Calculated properties

* tetragonal MgPd4Al3 in P4/mmm: DFT-r2SCAN absolute value of the nuclear quadrupole coupling constant of palladium 8.84 MHz, maximum palladium nuclear quadrupole resonance (NQR) frequency 2.51 MHz